Computed values

SbTeCl (P3m1)
functional: r2SCAN+D3(BJ)
length of lattice vector a: 4.150 angstrom
c: 6.276 angstrom
ρ: 5.052 g/cc
average nearest-neighbor distance: 2.933 angstrom
mean interlayer d-spacing: 6.276 angstrom

orthorhombic Ni2PtAgCu4 (Pmm2)
functional: optPBE-vdW
ΔHf: 0.0 eV atom⁻¹

trigonal ZrSSe (P3m1), neutral S-on-Se antisite defect (SSe) (site 1 of 4), 36-atom cell
functional: LDA
calculated E_LUMO − E_HOMO: 0.183 eV

monoclinic Pt4Cu3Al (C2/m), (100) facet, 3.9 Å film
functional: PBEsol
work function φ: 5.3 eV

triclinic La4InGa3O12 (P-1)
functional: HSE06
ΔHf: -2.8 eV atom⁻¹

SrSc4Zn5 (P4/mmm), (110) surface, 7.2 Å film
functional: SevenNet-0 (machine-learned potential)
γ_surf: 0.8 J/m^2

V3AsN (Cmcm)
functional: r2SCAN
average DOS within approximately ±0.2 eV of the Fermi level: 0.781 states/eV per atom

RbMgCrBr6, thin film exposing the (11-20) face, about 10 Å thick
functional: TM
magnetization M: 0.3 μB/atom

monoclinic Sn5Ge7 (P2), neutral Ge vacancy (VGe) (site 1 of 4), 24-atom cell
functional: vdW-DF-C09
average DOS within approximately ±0.4 eV of the Fermi level: 0.272 states/eV per atom

tetragonal TaTi5Fe2 (P-4m2)
functional: AM05
remark: doubtful: it includes the strain energy of another functional's geometry
enthalpy of mixing ΔH_mix from the Pm-3n end members Ta3Fe and Ti3Fe: -6.024 meV per atom

cubic Cr2CoGe (F-43m), (110) facet, 6.0 Å film
functional: PBEsol
remark: doubtful
average nearest-neighbor distance: 2.375 angstrom
slab thickness between the outermost nuclei: 4.585 angstrom
minimum atomic pair distance r_min: 2.340 angstrom

monoclinic Hf3Zr2Se10 (C2/m)
functional: MACE-MPA-0+D3(BJ) (machine-learned potential)
ΔHf: -1.4 eV atom⁻¹

tetragonal V6CrMo3Al2 (I4mm)
functional: PBEsol
longitudinal wave velocity of the polycrystalline aggregate: 6.496 km s⁻¹
transverse elastic wave velocity in the polycrystal: 3.274 km s⁻¹
θD from elastic constants: 456.3 K

rhombohedral InTeS2 (R-3m)
functional: LDA
average DOS within approximately ±0.2 eV of the Fermi level: 0.336 states/eV per atom
Fermi-surface average of vF: 5.526 10⁵ m/s

orthorhombic Mg4La2IrRh (Amm2)
functional: PBEsol
remark: without LO-TO splitting
maximum zone-center phonon frequency (no LO-TO splitting): 270 cm⁻¹

CaPbHgO2Cl2 (Cm)
functional: HSE06
calculated band gap Eg: 3.9 eV

triclinic Pt5Se7Te3 (P1), Sb replacing Te (SbTe) (site 3 of 3), 1 in 6
functional: rev-vdW-DF2
average DOS within approximately ±0.4 eV of the Fermi level: 0.283 states/eV per atom

monoclinic LiFeAl2O6 (C2/m), (010) facet, 12.6 Å film
functional: HISS
remark: not the ground state
largest on-site spin moment: 2.965 μB

TiMo5Al2 (P-4m2), Si substituting for Al, 1 in 8
functional: vdW-DF2
average DOS within approximately ±0.4 eV of the Fermi level: 0.624 states/eV per atom

tetragonal Ti5Zn2Al (I4/mmm)
functional: PET-MAD-S 1.6 (machine-learned potential)
lowest optical phonon frequency at Γ (imaginary shown as negative): 140.1 cm⁻¹

trigonal HfSnS2Te2 (P3m1)
functional: r2SCAN+D3(BJ)
length of lattice vector a: 3.824 angstrom
c: 25.51 angstrom

trigonal CsCdTlCl6 (P312)
functional: AM05
calculated largest Eg near the Fermi energy: 2.529 eV
calculated E_LUMO − E_HOMO: 2.529 eV

tetragonal Mn8Si (I4/mmm)
functional: SevenNet-l3i5 (machine-learned potential)
elastic modulus C44: 134.6 GPa
Poisson's ratio (Voigt–Reuss–Hill average): 0.345
longitudinal wave velocity of the polycrystalline aggregate: 6.144 km s⁻¹
transverse elastic wave velocity in the polycrystal: 2.991 km s⁻¹
θD from elastic constants: 450.2 K

tetragonal NaPoSe2 (I4_1/amd), neutral Se-on-Na antisite defect (SeNa), 32-atom cell
functional: BEEF-vdW
remark: doubtful
average DOS within approximately ±0.4 eV of the Fermi level: 0.256 states/eV per atom